zinc-blende ZnTe by DFT (r2SCAN) => lattice constant a 6.115 Å, density 5.605 g/cm³, mean distance to the nearest neighbour 2.648 Å [experimental value: a = 6.103 Å (cubic), density = 5.54 g/cm³ (zinc blende)]
Ti<sub>4</sub>Pt<sub>3</sub>CoSi<sub>8</sub> (Pm) by optB88-vdW => density of states within about 0.4 eV of the Fermi level 0.631 states/eV per atom
YGaO<sub>3</sub> (R32), using the YAlO<sub>3</sub> cell parameters by SevenNet-l3i5+D3(BJ) (machine-learned potential) => lowest optical phonon at the zone centre (negative if imaginary) 136.7 cm⁻¹
Au<sub>4</sub>Pb<sub>2</sub>P<sub>3</sub>Sb (Cm) by DFT (PBEsol) => volume 22.8 Å³ per atom
InTaSe<sub>4</sub> (P-6m2), P = 0.5 GPa by r2SCAN+D3(BJ) => change in volume -1.508 %
Li5PS4Cl2 (Amm2), +0.5% biaxial strain in the (001) plane by DFT (r2SCAN) => mean electron mass 1.20 electron masses
B3 magnesium monosulfide by DFT-LDA => calculated band gap 3.22 eV
PdFe (Pm-3m), on the lattice of CoFe by MS2 => density of states within about 0.2 eV of the Fermi level 0.855 states/eV per atom, mean Fermi velocity 4.133 10⁵ m/s, spin polarisation near the Fermi level -78.42 %, largest spin moment on one atom 2.841 μB [experimental value: unstrained PdFe (CuAu (L1_0) type, ordered, P4/mmm): ordered moment = 2.9 μB (for Fe, extrapolated to 0 K, neutron diffraction and magnetization)]